Calculated properties

monoclinic sodium metathioantimonite (C2/c) was studied in r²SCAN+rVV10, where its averaged effective mass of the heavier carrier type (electron or hole) equals 0.38 m0. Within r²SCAN+rVV10, cubic Sr3PbS4 (Pm-3m) is found to have an averaged effective mass of the heavier carrier type (electron or hole) of 0.24 m0.